brannerite-type ZnV2O6 (C2/m) (+3% biaxial strain in the (010) plane, other dimensions held) was studied in PBEsol+DMFT, where its largest lasting magnetic moment of any d shell in the paramagnetic regime equals 0.000 μB and its largest instantaneous d-shell moment m_inst equals 1.468 μB.